First-principles data

At the LAK level, PbCdSn2Se4 [Pmmm, orthorhombic] shows a formation energy of -0.47 eV/atom. According to SOGGA, Rb2TaNbO6 [Amm2, orthorhombic] (remark: doubtful: it includes the strain energy of another functional's geometry) has a formation energy of -2.57 eV/atom.